crystal, symmetry, case, theory, (1+/1-) charge transition level above the VBM [eV], (1+/1-) charge transition level below the CBM [eV]
Mg₂GeSe₄, Pnma, hydrogen interstitial (Hᵢ), HSE06, 1.75, 0.67